Simulation summary

DFT (PBEsol) predicts that trigonal intermetallic SrYPt$_{2}$Zn$_{2}$ (space group P$\bar{3}$m1, No. 164) (remark: doubtful) has a density of states within about 0.2 eV of the Fermi energy of 0.565 states/eV per atom. r2SCAN+rVV10 gives trigonal ordered Hf$_{0.5}$Zr$_{1.5}$GeN (space group P3m1, No. 156) (in the HfZr$_{3}$Sn$_{2}$N$_{2}$ lattice) a density of states within about 0.2 eV of the Fermi energy of 0.410 states/eV per atom. r2SCAN meta-GGA predicts that WNbGe2 (space group P-6m2) has a density of states within about 0.2 eV of the Fermi energy of 0.559 states/eV per atom, a Fermi-surface average of v$_{F}$ of 4.228 10⁵ m/s, an orientationally averaged unscreened plasma frequency of 4.731 eV, an ab-plane unscreened plasma frequency of 4.385 eV, a Drude plasma energy ħω_p along the c axis of 5.356 eV and a direction-averaged resistivity scaling figure of merit (ρ$_{0λ}$) of 11.59 10⁻¹⁶ Ω m². r2SCAN+SOC gives rhombohedral copper telluride (CuTe) (space group R3m, No. 160) a density of states within about 0.2 eV of the Fermi energy of 0.630 states/eV per atom. DFT (PBEsol) predicts that HfZrNb2Ge2 (space group I4mm) has a density of states within about 0.2 eV of the Fermi energy of 0.466 states/eV per atom, a shear modulus (VRH average) of 65.40 GPa, a modulus of elasticity (Hill average) of 172.6 GPa, an elastic stiffness c11 of 203.9 GPa, an elastic stiffness c12 of 174.4 GPa and an elastic stiffness c13 of 90.22 GPa. r2SCAN+SOC predicts that tetragonal intermetallic Pd$_{2}$Au (space group I4/mmm, No. 139) has a density of states within about 0.2 eV of the Fermi energy of 1.173 states/eV per atom and a Fermi-surface average of v$_{F}$ of 3.196 10⁵ m/s. HSE06 hybrid DFT predicts that NbGa3 (space group I4/mmm) (+1.6% uniaxial strain along [001], other dimensions held) has a density of states within about 0.2 eV of the Fermi energy of 0.103 states/eV per atom, an elastic strain energy of 3.458 meV per atom and a tension-positive uniaxial stress of 4.332 GPa. optB88-vdW predicts that rhombohedral palladium tin selenide (Pd$_{3}$SnSe$_{5}$) (space group R3, No. 146) has a density of states within about 0.2 eV of the Fermi energy of 0.390 states/eV per atom. SCAN predicts that cubic intermetallic VFe$_{3}$ (space group Pm$\bar{3}$m, No. 221) (uniaxially strained by +0.5% along [111]) (remark: doubtful) has a density of states within about 0.2 eV of the Fermi energy of 0.861 states/eV per atom, a Fermi-surface average of v$_{F}$ of 2.433 10⁵ m/s, a DOS spin polarization near E$_{F}$ of -92.85 %, a maximum local spin moment of 2.315 μB, an elastic strain energy of -1.315 meV per atom and a tension-positive uniaxial stress of -3.801 GPa. PBEsol+SOC predicts that LaBiRuAlO6 (space group R3) (at 6 GPa) has a density of states within about 0.2 eV of the Fermi energy of 0.439 states/eV per atom, a maximum local spin moment of 0.673 μB and a largest single-atom μ$_{orb}$ (magnitude) of 0.069 μB. vdW-DF3-opt1 gives tetragonal intermetallic SrMgGa$_{3}$ (space group I$\bar{4}$m2, No. 119) a density of states within about 0.2 eV of the Fermi energy of 0.267 states/eV per atom. r2SCAN-L predicts that tetragonal intermetallic Hf$_{4}$IrAu (space group P4/mmm, No. 123) (+3% [001] uniaxial strain, lateral dimensions fixed) has a density of states within about 0.2 eV of the Fermi energy of 0.530 states/eV per atom, an elastic strain energy of 9.481 meV per atom and a tension-positive uniaxial stress of 5.312 GPa. r2SCAN meta-GGA gives MgTiPtCu (space group F-43m) (on the lattice of MgTiPtPd) a density of states within about 0.2 eV of the Fermi energy of 0.764 states/eV per atom, a Fermi-surface average of v$_{F}$ of 3.361 10⁵ m/s, an orientationally averaged unscreened plasma frequency of 4.019 eV and a direction-averaged resistivity scaling figure of merit (ρ$_{0λ}$) of 11.10 10⁻¹⁶ Ω m². WC gives orthorhombic intermetallic Ti$_{2}$Pb (space group Cmcm, No. 63) a density of states within about 0.2 eV of the Fermi energy of 1.233 states/eV per atom. HSE06 hybrid DFT predicts that hexagonal intermetallic FeGa$_{2}$Al$_{6}$ (space group P$\bar{6}$2m, No. 189) has a density of states within about 0.2 eV of the Fermi energy of 0.241 states/eV per atom, a DOS spin polarization near E$_{F}$ of 4.50 % and a maximum local spin moment of 1.352 μB. r2SCAN+SOC predicts that Hf2CdC (space group R3m) has a density of states within about 0.2 eV of the Fermi energy of 0.502 states/eV per atom and a Fermi-surface average of v$_{F}$ of 4.053 10⁵ m/s. r2SCAN meta-GGA gives tetragonal manganese phosphide (Mn$_{2}$P) (space group P4/nmm, No. 129) (remark: not the ground state) a density of states within about 0.2 eV of the Fermi energy of 0.408 states/eV per atom, a DOS spin polarization near E$_{F}$ of -39.24 % and a maximum local spin moment of 3.270 μB. Measurements on Mn2P (hexagonal, P-62m) find an ordered moment of 1.68 μB (for Mn, 4.2 K, Mn II site). AM05 predicts that Zr2TaSiC4 (space group P3m1) (-1.5% biaxial strain in the (11-20) plane) has a density of states within about 0.2 eV of the Fermi energy of 0.393 states/eV per atom. DFT (PBEsol) gives ThSi2-type YSi$_{2}$ (ε$_{biax}$ = +1.5% in the (110) plane) a density of states within about 0.2 eV of the Fermi energy of 0.397 states/eV per atom, an elastic strain energy of 4.782 meV per atom and an average in-plane stress (σ$_{xx}$ + σ$_{yy}$)/2 (tensile > 0) of 2.685 GPa. GAM gives tetragonal intermetallic HfTi$_{2}$Zn (space group P4/mmm, No. 123) a density of states within about 0.2 eV of the Fermi energy of 1.129 states/eV per atom, a Fermi-surface average of v$_{F}$ of 2.240 10⁵ m/s, an orientationally averaged unscreened plasma frequency of 3.545 eV, an ab-plane unscreened plasma frequency of 3.977 eV, a Drude plasma energy ħω_p along the c axis of 2.463 eV and a direction-averaged resistivity scaling figure of merit (ρ$_{0λ}$) of 11.35 10⁻¹⁶ Ω m². HSE03 gives Cu2Te2S (space group C2/m) (+3% biaxial strain in the (001) plane) a density of states within about 0.2 eV of the Fermi energy of 0.337 states/eV per atom, an elastic strain energy of 6.114 meV per atom and an average in-plane stress (σ$_{xx}$ + σ$_{yy}$)/2 (tensile > 0) of 1.271 GPa. r2SCAN+rVV10 gives MoOBr2I2 (space group C2/m) (-0.75% biaxial strain in the (001) plane) a density of states within about 0.2 eV of the Fermi energy of 0.296 states/eV per atom, an elastic strain energy of 1.471 meV per atom and an average in-plane stress (σ$_{xx}$ + σ$_{yy}$)/2 (tensile > 0) of -1.094 GPa. DFT (PBEsol) gives tetragonal intermetallic Ca$_{4}$CuZn (space group P4/mmm, No. 123) a density of states within about 0.2 eV of the Fermi energy of 0.945 states/eV per atom, a shear modulus (VRH average) of 16.82 GPa, a modulus of elasticity (Hill average) of 41.98 GPa, an elastic stiffness c11 of 57.31 GPa, an elastic stiffness c12 of 13.32 GPa and an elastic stiffness c13 of 16.30 GPa. DFT (PBEsol) predicts that cubic lead silicide (Pb$_{5}$Si$_{3}$) (space group P$\bar{4}$3m, No. 215) has a density of states within about 0.2 eV of the Fermi energy of 0.173 states/eV per atom, a shear modulus (VRH average) of 15.07 GPa, a modulus of elasticity (Hill average) of 40.28 GPa, an elastic stiffness c11 of 57.18 GPa, an elastic stiffness c12 of 32.82 GPa and an elastic stiffness c44 of 17.38 GPa.